{"formula": "Fe4Co3", "sg": "I4/mmm, tetragonal", "case": "at 4 GPa", "xc": "SevenNet-0 (machine-learned potential)", "volume [Å³/atom]": 10}
{"formula": "Ti6C3S2", "sg": "C2/m, monoclinic", "case": "+2% biaxial strain in the (100) plane", "xc": "MS-PBEl", "density of states within about 0.4 eV of the Fermi level [states/eV per atom]": 0.500}
{"formula": "InAl3S4", "sg": "P6_3mc, hexagonal", "xc": "PBEsol+D3(BJ)", "electron effective mass [m_e]": 0.53}
{"formula": "CdPb4S5", "sg": "I4/mmm, tetragonal", "case": "-1% uniaxial strain along [100]", "xc": "DFT-LDA", "calculated smallest direct gap [eV]": 0.756}
{"formula": "In2SnGeS4", "sg": "P2/m, monoclinic", "xc": "WC", "remark": "doubtful: it includes the strain energy of another functional's geometry", "formation energy [eV/atom]": -0.5}
{"formula": "CaTcF6", "sg": "R-3", "case": "-3% biaxial strain in the (0001) plane, other dimensions held", "xc": "r2SCAN meta-GGA", "remark": "doubtful: the average over energy may be far from the value at the Fermi level itself, and can even change the other way", "density of states within about 0.2 eV of the Fermi level [states/eV per atom]": 1.978}
{"formula": "Fe2Pt5Zn", "sg": "I4/mmm, tetragonal", "case": "spins ferromagnetic", "xc": "DFT (PBEsol)", "magnetic moment [μB/atom]": 0.8}
{"formula": "Li3AgI4", "sg": "Amm2, orthorhombic", "xc": "DSH", "calculated band gap [eV]": 5.4}